Q: What does PET-OMAD-S (machine-learned potential) give for a substitutional Br impurity at the Te site in PbSnSeTe (R3m) (sublattice concentration 1/7)?
A: The substitutional energy is -0.60 eV.

Task: estimate the DFT-r2SCAN result for a substitutional Sc impurity at the Ti site in ZrTiO₄ (I-4m2) (biaxial ε_∥ = -1% on (001), doping level 1/5) (remark: doubtful: it includes the strain energy of another functional's geometry).
Answer: substitutional energy 1.57 eV

Task: estimate the DFT-PBE result for a substitutional Bi impurity at the Si site (site 2 of 4) in Zr₄RuPt₃Si₄ (Pm) (sublattice concentration 1/8).
Answer: substitutional energy 2.69 eV

Task: estimate the PET-OMat-S (machine-learned potential) result for a substitutional B impurity at the Si site (site 2 of 4) in Si₆CGe₅ (Pmm2) (sublattice concentration 1/12).
Answer: substitutional energy 1.48 eV

Task: estimate the DFT-PBEsol result for a substitutional S impurity at the Se site (6-fold site) in Ge₃Sc₂Se₃Te₃ (P-1) (sublattice concentration 1/9).
Answer: substitutional energy -0.07 eV

Task: estimate the DFT-PBEsol result for a substitutional Sb impurity at the Ru site (site 2 of 2) in PbRu₃O₈ (C2/m) (sublattice concentration 1/6).
Answer: substitutional energy -0.44 eV

Task: estimate the DFT-PBEsol result for a substitutional Sb impurity at the Ge site in Si₇Ge (P-43m) (sublattice concentration 1/4).
Answer: substitutional energy 0.90 eV

Task: estimate the PET-OMAD-S (machine-learned potential) result for Cu substituting for Ag (site 4 of 4) in Ag9In2Sn (P2/m) (1 in 18).
Answer: substitutional energy 0.30 eV

Task: estimate the PBE+D3(BJ) result for a substitutional Se impurity at the I site (2-fold site) in a sheet of TeI (sublattice concentration 1/16).
Answer: substitutional energy 1.21 eV

Task: estimate the PET-OMat-S (machine-learned potential) result for a substitutional vanadium impurity at the Sn site (site 3 of 3) in Sn₃Ge₂SiN₈ (Pm) (sublattice concentration 1/9).
Answer: substitutional energy -2.13 eV

Task: estimate the DFT-PBEsol result for Pd substituting for Ag in Ag (Fm-3m) (1 in 27) (remark: doubtful).
Answer: substitutional energy -0.39 eV

Task: estimate the DFT-r2SCAN result for a substitutional Mo impurity at the Ti site (site 1 of 2) in HfTiSi₃Ge (Cm) (sublattice concentration 1/4).
Answer: substitutional energy 1.65 eV

Q: What does DFT-PBE give for a substitutional Zn impurity at the Al site in alpha-RbAlF₄ (P4/mbm) (sublattice concentration 1/4)?
A: The substitutional energy is 7.70 eV.

Task: estimate the PBE+D3(BJ) result for a substitutional Br impurity at the S site in BiSbSTe₂ (R3m) (sublattice concentration 1/7).
Answer: substitutional energy 0.31 eV

Task: estimate the LDA+SOC result for a substitutional As impurity at the S site in Pt₂SSe₂Te (P3m1) (sublattice concentration 1/4) (remark: doubtful: it includes the strain energy of another functional's geometry).
Answer: substitutional energy 0.20 eV

Task: estimate the DFT (LDA) result for a substitutional N impurity at the S site in PtPdSe₃S (P2₁) (sublattice concentration 1/4) (remark: doubtful: it includes the strain energy of another functional's geometry).
Answer: substitutional energy 1.82 eV